Simulation summary

[RPBE//rev-vdW-DF2] Al(dmap)(CH3)2 adsorbed on Al/Cu-terminated η2-CuAl(001) (axes b < c < a), dmap: 1-dimethylamino-2-propoxide (remark: the same calculation in rev-vdW-DF2 missed its lab check): binding energy to the surface (negative if bound) = -0.21 eV, formation energy relative to Al(s), CH4(g), H2O(g), NH3(g) and H2(g) = 5.60 eV
[r2SCAN+rVV10//rev-vdW-DF2] HCOOH* on Rh(111) at an acac precoverage of 1.3 nm⁻², 1.57 nm² cell, acac: acetylacetonate (remark: the same calculation in rev-vdW-DF2 missed its lab check on clean surfaces; the slab's lower magnetic state isn't used): binding energy to the surface (negative if bound) = -1.05 eV
[RPBE//rev-vdW-DF2] adsorbed H2 on chd-precovered (1.8 nm⁻²) Ru(10-15), 1.69 nm² cell, chd: 1,3-cyclohexadiene (remark: the same calculation in rev-vdW-DF2 missed its lab check on clean surfaces; an adsorbed state may be short-lived; it may split as it lands): binding energy to the surface (negative if bound) = -0.34 eV
[RPBE//rev-vdW-DF2] TaI5 adsorbed on Si-terminated TaSi2(10-12) precovered with 13.8 H per nm², 1.53 nm² cell (remark: the same calculation in rev-vdW-DF2 missed its lab check on clean surfaces): binding energy to the surface (negative if bound) = 0.37 eV
[optB88-vdW//rev-vdW-DF2] HI adsorbed on the I-precovered (5.6 nm⁻²), Si-terminated (112) surface of tetragonal MoSi2, slab cell with a surface area of 1.24 nm² (remark: the same calculation in rev-vdW-DF2 missed its lab check on clean surfaces; the surface itself rearranges; the search may have missed a lower arrangement of the layer): binding energy to the surface (negative if bound) = -0.30 eV
[ωB97M-V//r2SCAN+rVV10] α-cristobalite SiO2(101) with 4.9 NH2 per nm² and adsorbed HBr, molecular adsorbate, areal density 0.61 nm⁻² (remark: not checked against measurements; the surface is metastable, as it has a lower form; at best metastable, as a reacted form is lower in r2SCAN+rVV10): ΔE_ads (negative means binding) = -0.39 eV
[r2SCAN+rVV10] 1,1,1,5,5,5-hexafluoro-2,4-pentanedione (enol tautomer) adsorbed on bare Cu(100), molecular adsorbate, areal density 0.99 nm⁻² (remark: this method missed its lab check): ΔE_ads (negative means binding) = -1.60 eV
[rev-vdW-DF2] Zr(NMe2)4 adsorbed on bare TiN(111), ending in Ti, molecular adsorbate, areal density 0.68 nm⁻² (remark: the same calculation in r2SCAN+rVV10 missed its lab check; at best metastable, as a reacted form is lower in r2SCAN+rVV10): ΔE_ads (negative means binding) = -3.36 eV
[rev-vdW-DF2] Ni(CH2CHCH2)2 adsorbed on Si-terminated NiSi2(111) precovered with 5.2 CH2CHCH2 per nm², 1.15 nm² cell (remark: this method missed its lab check on clean surfaces; the surface itself rearranges; it may split as it lands; the layer has a lower arrangement that the search missed; the search may have missed a lower arrangement of the layer): binding energy to the surface (negative if bound) = -0.59 eV
[RPBE-D3//r2SCAN+rVV10] O3 at the mono-H-terminated Ge(111) surface, one H per topmost Ge, molecular adsorbate, areal density 0.80 nm⁻² (remark: not checked against measurements; at best metastable, as a reacted form is lower in r2SCAN+rVV10): ΔE_ads (negative means binding) = -0.55 eV
[optB88-vdW//rev-vdW-DF2] MoCp2Cl2 adsorbed on Mo(110) precovered with 9.1 O per nm², slab cell with a surface area of 1.75 nm² (remark: the same calculation in rev-vdW-DF2 missed its lab check on clean surfaces): binding energy to the surface (negative if bound) = -2.63 eV
[RPBE-D3//r2SCAN+rVV10] NO adsorbed on fluorinated anatase TiO2(101), with 5.2 terminal F and 5.2 bridging F per nm², coverage 0.86 per nm², intact (remark: not checked against measurements; the gap nearly closes, so it's sensitive to the cell and method): ΔE_ads (negative means binding) = -0.42 eV